Computed values

formula	case	functional	calculated density [g/cm3]	effective IR-active phonon frequency for E ⊥ c [cm-1]	effective IR-active phonon frequency for E ∥ c [cm-1]
wurtzite ZnS with 41.7% Mg on the cation sublattice	cell and ions relaxed to zero stress, single Zn28Mg20S48 SQS cell	r2SCAN+rVV10	3.231	305	299